Calculated properties

r2SCAN predicts that the recoil ejection of Cl from the surface of Cl-passivated Si(111) (one Cl per top-layer Si) (velocity given to the outermost Cl atom at 50° from the outward normal, random unshadowed azimuth, 1 Cl-Si bond to the surface, 1.15 nm² cell, T = 0 K) (remark: on a coarse k-mesh that may miss the band edges) has a calculated band gap of the slab (before the kick) of 1.36 eV.

r2SCAN gives the recoil ejection of Zn from the surface of non-crystalline InGaZnO4 with OH, rearranged, then with 3.4 bromine per nm² replacing OH (Zn launched straight out along the surface normal, 3×Zn-O + 1×Zn-Br bonds, 1.80 Å under the highest atom, A = 1.16 nm², T = 0 K) (remark: a learned potential made the glass; on a coarse k-mesh that may miss the band edges) a calculated band gap of the slab (before the kick) of 2.19 eV.

r2SCAN gives decohesion at a (111) layer of tin atoms substituting for germanium in Ge [#227] (1 Sn per 4 primitive in-plane unit cells (planar density 1.79 × 10¹⁴ cm⁻²), electrically neutral cell, cleaved between layers initially 2.46 Å apart, Sn on the relaxed fracture surface) (remark: on a k-mesh that may miss the band edges) a calculated band gap of the slab (with its surface states) of 0.00 eV.